r2SCAN+D3(BJ) run on PtSnTiTe6 (space group P3m1, no. 156) finished: D(E) averaged from about 0.2 eV below to about 0.2 eV above E_F = 0.404 states/eV per atom
DFT (PBEsol) run on GaAg3Ba2 (space group Pmm2, no. 25) finished: D(E) averaged from about 0.2 eV below to about 0.2 eV above E_F = 0.615 states/eV per atom, Voigt–Reuss–Hill shear modulus = 14.17 GPa, Young's modulus E in the Hill approximation = 37.84 GPa, Poisson's ratio from the Hill-averaged bulk and shear moduli = 0.335, polycrystalline longitudinal elastic wave velocity v_l = 2.932 km/s, polycrystalline transverse sound velocity = 1.461 km/s